α-quartz SiO2 in P3221, Al on Si's site next to Al on Si's site, charge -1, spin 1/2, about C1 symmetry, nucleus: O with 1 Si at 1.58 Å and 1 Al at 1.70 Å, 2.73 Å from the atom with the most spin
functional: HSE06
net p spin on the atom (in its PAW sphere): 0.042 electrons

W (110), bare, reaction [C2H5O]* + MoCl5 → Cl* + [C2H5O]MoCl4* at a full inhibitor layer of ethanol (bound by EtOH → C2H5O* + ½ H2; 6.7 per nm²), less one molecule per cell,, 1.48 nm² supercell, gas pressure 10 Pa
functional: transition-state theory on r²SCAN+rVV10
remark: not checked against measurements; each molecule is taken to wait as the bound ion; from a constrained structure, not a true saddle; the adsorbed precursor is ionized, so this holds only at about one per cell; the reference layer relaxed to a lower form; the top may be a constrained point on the way into the layer; with estimated vibrations
log10 of the prefactor of the reaction from the adsorbed state in s⁻¹ (400 °C): 11.8
log10 of the rate constant of the reaction from the adsorbed state in s⁻¹ (400 °C): 5.2

gaseous MoO2H⁻, triplet, anion of: hydridodioxomolybdenum
functional: PBE0-D3(BJ)//ωB97X-D3(BJ)
remark: the singlet is spin-contaminated, so the true gap is probably about twice this
electronic energy of the singlet relative to the triplet: 0.25 eV

the reaction HBr* → Br* + H* on Mo(110) precovered with 6.2 Br per nm², 1.12 nm² cell
functional: r²SCAN+rVV10//rev-vdW-DF2
remark: not checked against measurements
reaction energy (each species adsorbed separately): -2.44 eV

4H-SiC in P63mc, nitrogen at an interstitial site, overall spin moment 0 μB when the defect charge is +1, 1 μB when it is 0
functional: HISS
remark: such values missed their lab check
emission width at 0 K (electron capture at charge +1): 0.52 eV
emission width at 0 K (hole capture at charge 0): 0.48 eV

low-density a-InGaZnO4 (ρ = 4.75 g/cm³), Zn atom (bonded to 4 O; 2.81 Å from the defect) at an O vacancy (charge +2; the missing O was bonded to 2 In and 1 Zn; nearest metals Zn at 2.4 Å, Zn at 2.8 Å, In at 2.9 Å, Ga at 3.9 Å and Zn at 4.0 Å)
functional: r²SCAN
remark: such values missed their lab check; a learned potential made the glass; includes a lasting rearrangement of the glass
quadrupole coupling C_Q of ⁶⁷Zn: 25.0 MHz
field-gradient asymmetry η: 0.30

the gas-phase dissociative electron attachment e⁻ + SnHCl2 → SnHCl + Cl⁻
functional: PBE0-D3(BJ)//ωB97X-D3(BJ)
remark: not checked against measurements
thermochemical threshold energy at 0 K: -1.00 eV

CH2NH2(ads) → CH2NH(ads) + H(ads) on the Cu(111) surface
functional: optB88-vdW//rev-vdW-DF2
remark: not checked against measurements
reaction energy (each species adsorbed separately): 0.10 eV

AlMe2(OiPr) adsorbed on bare α-Al2O3(0001), molecular adsorption, coverage 0.73 nm⁻²
functional: r²SCAN+rVV10
remark: at best metastable, as a reacted form is lower in r2SCAN+rVV10
shortest bond from adsorbate C to surface Al: 2.12 Å
shortest bond from adsorbate Al to surface O: 1.90 Å
shortest bond from adsorbate O to surface Al: 1.85 Å
largest change in Al-C bond length on adsorption: 0.304 Å
largest change in Al-O bond length on adsorption: 0.216 Å
largest change in C-O bond length on adsorption: 0.025 Å

a-InGaZnO (In:Ga:Zn = 1:4:1), Ga atom (with a share of the trapped electrons; neighbours O at 1.91, 1.98, 2.00 and 2.13 Å; nearest metal Ga at 2.67 Å; 1.66 Å from the defect) at an O vacancy (charge 0; the missing O was bonded to 1 In and 2 Ga; nearest metals Ga at 1.3 Å, Ga at 1.7 Å, In at 2.5 Å, Ga at 3.1 Å and Ga at 3.4 Å)
functional: r²SCAN
remark: not checked against measurements; a learned potential made the glass; with the core hole its sign may differ
initial-state Ga 1s binding-energy shift (relative to its element's mean in the defect-free film): 0.20 eV
initial-state Ga 1s binding-energy shift (relative to the same atom without the defect): 0.23 eV

a-InGaZnO (In:Ga:Zn = 3:1:1), O atom (neighbours Ga at 1.85 Å (which has 4 O), In at 2.15 Å (6 O), In at 2.18 Å (6 O); 3.21 Å from the defect) at an O vacancy (charge 0; the missing O was bonded to 2 In and 1 Ga; nearest metals Ga at 1.6 Å, In at 1.9 Å, In at 2.6 Å, In at 3.5 Å and In at 3.7 Å)
functional: HSE06 ΔSCF on r²SCAN geometries
remark: not checked against measurements; a learned potential made the glass; it may ionize in a larger cell
core-level O 1s binding-energy shift (relative to its element's mean in the defect-free film): 0.51 eV

gaseous CoCp(C2H4)2, name: (cyclopentadienyl)bis(ethylene)cobalt
functional: B2GP-PLYP-D3(BJ)//ωB97X-D3(BJ)
remark: not checked against measurements; spin-contaminated
vertical ionization energy: 7.53 eV

α-ThSi2-type CaSi2, structure optimized with r2SCAN
functional: r²SCAN + Boltzmann transport with a constant relaxation time
remark: this method missed its lab check on Hall coefficients for a constant mean free path
ordinary weak-field Hall coefficient at 295 K (negative if electron-like) (field along a): 2.17 ×10⁻¹⁰ m³/C
ordinary weak-field Hall coefficient at 295 K (negative if electron-like) (field along c): 1.90 ×10⁻¹⁰ m³/C
ordinary weak-field Hall coefficient at 295 K (negative if electron-like) (averaged over directions): 2.08 ×10⁻¹⁰ m³/C

V_O + N near the interface of a-HfO2 on a-In2O3, a-In2O3 side of interface 1, d = 6.5 Å
functional: r²SCAN
remark: one site in one model; shallow levels aren't counted; includes a wider rearrangement of the stack
stable charge across the gap of amorphous In2O3: 4 e

Σ43 (335)[1-10] symmetric tilt grain boundary in fcc Ir
functional: r²SCAN
remark: may depend on the cell's size
radius of the largest interstitial hole, to the nearest nucleus: 2.12 Å

AlH(N(CH3)2)2 adsorbed on Al-terminated Al3Ta(110)
functional: rev-vdW-DF2
zero-point energy change on adsorption: 0.06 eV
net Bader charge on the adsorbate: -0.86 e
work function change on adsorption (one adsorbate per 1.4 nm²): -0.75 eV
highest harmonic wavenumber of the adsorbate: 3018 cm-1

(0001) face of wurtzite-structure ZnO after hydroxylation, carrying 5.6 OH bridges per nm², surface O atom (bonded to H and 2 Zn; donating an H bond to F; 0.2 Å above the adsorbate-free surface's top heavy atom) beside reacted HF (split into F (on Zn) and H (on O)), adsorbed at a surface density of 0.92 × 10¹⁴ per cm²
functional: PBEsol ΔSCF on r²SCAN+rVV10 geometries
remark: its lab check passed, but had no case like this; the slab has an unscreened polarization field; the slab's own field lowers the top's lines by roughly 0.2 eV against the substrate's; other products may be lower
core-level O 1s binding energy (from the vacuum level of the adsorbate-free surface, calibrated to one measured line): 533.71 eV
core-level O 1s binding-energy shift (relative to the substrate's own line): 0.19 eV

a-InGaZnO (In:Ga:Zn = 10:1:1), In atom (neighbours O at 2.01, 2.09, 2.09, 2.41 and 2.41 Å; nearest metal In at 3.14 Å; 2.48 Å from the defect) at an O vacancy (charge +2; the missing O was bonded to 2 In, 1 Ga and 1 Zn; nearest metals Zn at 1.9 Å, In at 2.3 Å, In at 2.5 Å, Ga at 2.5 Å and Ga at 3.6 Å)
functional: LAK ΔSCF on r²SCAN geometries
remark: not checked against measurements; a learned potential made the glass; without the cell's charged background, about 0.2 eV higher per unit of positive charge
core-level In 3d binding-energy shift (relative to its element's mean in the defect-free film): 0.57 eV

dissociation of CH3C* into CH3* and C* on Si-terminated RhSi(011) (MnP structure, lattice parameters b < a < c)
functional: rev-vdW-DF2
C-C distance in the transition state (breaking bond): 2.08 Å
magnitude of the transition state's imaginary frequency (rigid slab): 409 cm-1
net Bader charge on the adsorbate in the transition state: -1.58 e
zero-point correction to the forward barrier: -0.08 eV

reaction Ru(CH3C(O)CHC(CH2)O)(acac)2* → Ru(acac)2* + CH3C(O)CHC(CH2)O* on Ru(0001) precovered with 15.7 Si per nm², 1.59 nm² cell, acac: acetylacetonate
functional: r²SCAN+rVV10//rev-vdW-DF2
remark: the same calculation in rev-vdW-DF2 missed its lab check on clean surfaces' barriers; the search may have missed a lower arrangement of the layer
activation barrier from the adsorbed reactant: 0.38 eV
reverse activation barrier from the separately adsorbed products: 2.83 eV

an isolated pair of neutral Mn and Kr atoms, lowest electronic state found, positive if the Kr end is positive
functional: scalar-relativistic r²SCAN
dipole moment (2 Å apart): 3.75 D
dipole moment (2.2 Å apart): 3.56 D
dipole moment (2.4 Å apart): 3.22 D
dipole moment (2.6 Å apart): 2.76 D
dipole moment (2.8 Å apart): 2.25 D
dipole moment (3 Å apart): 1.75 D

single layer of Ga2Se3 adopting an α-In2Se3-type lattice, biaxial strain of -1%, optimized from a polar starting geometry, lower metal four-coordinate and upper metal six-coordinate
functional: PBEsol with spin-orbit coupling
remark: not checked against measurements
calculated band gap: 1.1 eV

hexagonal MoP in P-6m2, free-standing 0.81 nm diameter [10-10] nanowire, 20 atoms per unit cell, composition Mo10P10
functional: RPBE on rescaled r²SCAN geometries
remark: partly reconstructed from the ideal cut
density of states at the Fermi level (broadened, with the Fermi level inside its gap): 0.342 states/(eV atom)

monoclinic ZrO2, tungsten at the zirconium position, overall spin moment 2 μB when the defect charge is 0, 3 μB when it is -1
functional: DD-r²SCAN + one-dimensional multiphonon theory with HSE06 coupling
remark: from an extrapolated curve; other routes probably dominate; such values missed their lab check badly, and real capture can be far faster
direct multiphonon capture cross-section at 300 K (electron capture at charge 0): 1e-16 cm²